DFT results

diamond cubic Si in Fd-3m, Al on Si's site next to a vacancy of Si, net spin 2 μB at charge -1 and 1 μB at charge -2; hybrid DFT (HSE06) (remark: the spin is unsure; it has rearranged away from the named sites; such barriers missed their lab check, and real ones can be far lower); Marcus capture barrier (electron capture at charge -1): 0.07 eV
the reaction CH2CHNH* → CH2CHN* + H* on Al/Ni-terminated NiAl(110); harmonic transition-state theory on rev-vdW-DF2 (remark: this method missed its lab check on barriers); log10 of the forward rate constant in s⁻¹ (200 °C): 4.2; log10 of the forward rate constant in s⁻¹ (300 °C): 6.1; log10 of the forward rate constant in s⁻¹ (400 °C): 7.4; log10 of the backward rate constant in s⁻¹ (300 °C, per site at unit coverages): 3.7
layered hexagonal (held flat) GaN with Mg on 12.5% of the cation sites and Zr on 12.5% of the cation sites, stress-free, one quasi-random Ga36Mg6Zr6N48 cell; DFT (LDA) (remark: not checked against measurements); lattice constant a: 3.372 Å; lattice constant c: 4.593 Å
rock-salt GaN doped with 50 at.% Sc (cation basis), cell and ions relaxed to zero stress, single Ga<sub>24</sub>Sc<sub>24</sub>N<sub>48</sub> SQS cell; HSE06 on r2SCAN+rVV10 geometries (remark: the same calculation in r2SCAN+rVV10 missed its lab check); energy relative to the wurtzite phase: 192.6 meV per formula unit
slab of GaN(0001) passivated with OH on ¾ of its uppermost Ga atoms and H<sub>2</sub>O on the remaining ¼, at an added HCl coverage of 7.6 per nm², removal of one surface atom as GaCl3(g), surface area of 1.05 nm² per cell; HSE06//r2SCAN+rVV10 (remark: not checked against measurements; a rebuilt layer, which a real surface needn't reach; an upper bound; the polar slab has an unscreened field; the starting surface has a lower form); removal energy (at the easiest site found, with any ligands taken from the surface): 0.97 eV
a-Si<sub>3</sub>N<sub>4</sub> with 4.3 NH<sub>2</sub>/nm² and 4.3 NH/nm², Mo(CO)6 adsorbed on a full inhibitor layer of butyltrihydroxysilane (bound by Si(nBu)(OH)3 + NH2* → SiC4H11O3* + NH3; 3.4 per nm²), A = 1.16 nm² per cell; transition-state theory on HSE06-D3(BJ)//r2SCAN+rVV10 (remark: not checked against measurements; one patch of a glass that a learned potential made; the slab has a lower form; with estimated vibrations); Arrhenius activation energy of molecular desorption (250 °C): 0.42 eV; log10 of the rate constant of molecular desorption in s⁻¹ (150 °C): 11.4; log10 of the rate constant of molecular desorption in s⁻¹ (250 °C): 12.4; log10 of the rate constant of molecular desorption in s⁻¹ (350 °C): 13.0
a vacancy of O at the 180° domain wall on (10-10) in wurtzite ZnO, the zigzag inversion boundary IDB*, charge 0, one defect per 101 Å² of wall; r2SCAN on r2SCAN+rVV10 geometries (remark: not checked against measurements); binding energy to the wall (positive if they attract): 0.091 eV; size of its energy difference between the two domains: 0.000 eV
the reaction Co(CH2CHCH2)(CO)* → Co(CH2CHCH2)* + CO* on Co(0001); optB88-vdW//rev-vdW-DF2 (remark: the same calculation in rev-vdW-DF2 missed its lab check); activation barrier from the adsorbed reactant: 0.10 eV
yttrium substituted for hafnium at the head-to-tail 90° domain wall on the (011) plane of Hf<sub>0.5</sub>Zr<sub>0.5</sub>O<sub>2</sub> (space group Pca2_1), a twin that exchanges b and c, by the operation (a,c,b), cations ordered in planes that alternate along a, charge -1, defect at (0, 0, 0) of the non-polar parent's cell, one defect per 75 Å² of wall; r2SCAN on r2SCAN+rVV10 geometries (remark: not checked against measurements; the periodic cell distorts the wall's potential step; a deeper place may be missing; uncorrected for its images' field, which can attract the wall); binding energy to the wall (positive if they attract): 0.060 eV
an O vacancy in amorphous In-Ga oxide (In:Ga = 1:5), 180-atom sample no. 8; HISS + transition-state theory with r2SCAN prefactors (remark: a learned potential made the glass; not checked against measurements); activation energy of the defect's diffusivity (charge +2, 100 to 400 °C): 1.52 eV; log10 of the diffusivity's Arrhenius prefactor in cm²/s (charge +2, 100 to 400 °C): -1.3
aqueous binding of C<sub>3</sub>H<sub>2</sub>O<sub>4</sub>²⁻ to [Sn(H<sub>2</sub>O)<sub>5</sub>]²⁺ yielding [Sn(C<sub>3</sub>H<sub>2</sub>O<sub>4</sub>)(H<sub>2</sub>O)<sub>2</sub>] + 3 H<sub>2</sub>O, ligand, in any protonation state: malonate; PBE0-D3(BJ)/SMD//B3LYP-D4 with 12 explicit outer waters (remark: the same calculation in ωB97M-V/SMD missed its lab check; the method's mean absolute error on like measurements is 2.2 log units); log10 of the binding constant at 25 °C: 5.8
the gas-phase ion-pair formation e⁻ + ZrF(NMe2)2 → Zr(NMe2)2⁺ + F⁻ + e⁻; r2SCAN-D4//ωB97X-D3(BJ) (remark: not checked against measurements); thermochemical threshold energy at 0 K: 9.09 eV